{"compound": "Sn₄Pb₂S₃Se₃", "space_group": "P2/m", "method": "DFT-PBEsol", "remark": "without LO-TO splitting", "top optical phonon [cm⁻¹]": 208}
{"compound": "Mo₅Nb₄Ti(110) surface", "space_group": "P4/mmm", "system": "d_slab = 9.0 Å", "method": "r2SCAN+rVV10+SOC", "remark": "doubtful: it includes the strain energy of another functional's geometry", "surface energy [J/m²]": 2.89}
{"compound": "GaNi₆Fe", "space_group": "P4/mmm", "method": "DFT (LDA)", "net moment [μB per atom]": 0.66}
{"compound": "Nb3Au2", "space_group": "I4/mmm", "system": "(110) surface, 9.5 Å film", "method": "DFT-r2SCAN", "density of states within about 0.2 eV of the Fermi level [states/eV per atom]": 0.692}
{"compound": "CuPd₂Fe", "system": "(100) slab, approximately 8 Å in thickness, {110}-oriented in the parent tetragonal frame, silver in place of the outermost copper", "method": "DFT-r2SCAN", "net moment [μB per atom]": 1.01}
{"compound": "Sn₂Te₃", "space_group": "R3̄m", "system": "ultrathin sheet, 1L", "method": "r2SCAN+rVV10+SOC", "remark": "doubtful", "work function [eV]": 4.90}
{"compound": "ZnCo₂ScGe₂", "space_group": "P3̄m1", "method": "DFT (LDA)", "density of states within about 0.4 eV of the Fermi level [states/eV per atom]": 0.665}
{"compound": "Tl₂ThF₆", "space_group": "P6̄2m", "system": "neutral Tl interstitial (Tlᵢ), pure-element reservoirs, 27-atom supercell", "method": "BEEF-vdW", "remark": "doubtful: it includes the strain energy of another functional's geometry", "defect formation energy [eV]": 2.86}